Calculations on Li3Al(BO3)2 (P-1, No. 2) (at 300 kelvin) with DFT (r2SCAN) yield a cubic anharmonic force as a percentage of the harmonic force at classical thermal displacements of 14, a Γ_4ph as a percentage of Γ_total for heat-carrying phonons of 13 and a wave-like tunneling share of κL in percent of 12.

Calculations on NaLa(CO3)2 (Pmc2_1, No. 26) with DFT (r2SCAN) (remark: signs depend on the cell's orientation) yield a lattice-mediated part of the Pockels coefficient r42 of 2.25 pm/V, a lattice-mediated part of the Pockels coefficient r23 of 2.01 pm/V, a lattice-mediated part of the Pockels coefficient r51 of -0.50 pm/V, a lattice-mediated part of the Pockels coefficient r13 of -0.22 pm/V and a lattice-mediated part of the Pockels coefficient r33 of -0.38 pm/V.